Computed values

Compound  Space group  Method  Result
Mg6CdZnO8  P4/mmm, No. 123  r2SCAN meta-GGA  average Bader charge of Mg 1.75 e; average Bader charge of Cd 1.23 e; average Bader charge of Zn 1.30 e; average Bader charge of O -1.63 e
K2MnF5·H2O  P2_1/m, No. 11  r2SCAN+U  hole effective mass along [010] 1.2 m₀
Ca(NH3)2Br2  C2/m, No. 12  r2SCAN+rVV10  volume per atom 15.3 Å^3/atom
C24H26N6O4  P-1, No. 2  r2SCAN+rVV10  E(VB) − E(VB−1) 0.60 eV
TaWO5  C2/c, No. 15  r2SCAN+U  total magnetic moment per atom 0.00 μB per atom
BeBrCl  Ima2, No. 46  r2SCAN+rVV10 shifted to the HSE06 gap  static refractive index n(0) 1.72; optical dielectric constant 2.97; optical constant n at 589 nm 1.74; double refraction at long wavelengths 0.046; optical anisotropy Δn (589 nm) 0.048; V_d 49
HfCrSb4  Cm, No. 8  r2SCAN meta-GGA  E_form -0.16 eV per atom
orthorhombic CsClO4  -  r2SCAN meta-GGA  stiffness coefficient c11 24.9 GPa; stiffness coefficient c12 16.7 GPa; stiffness coefficient c13 8.2 GPa; stiffness coefficient c22 20.8 GPa; stiffness coefficient c23 9.1 GPa; stiffness coefficient c33 24.3 GPa